crystal, case, functional, remark, defect level (+1/0) above E_V of silicon [eV], defect level (0/-1) above E_V of silicon [eV]
N on Si's site near the interface of SiO2 on Si(001), 2.8 Å into the Si from interface 1, HISS, one site in one model; includes a wider rearrangement of the stack; the same calculation in HSE06 missed its lab check, 0.18, 0.89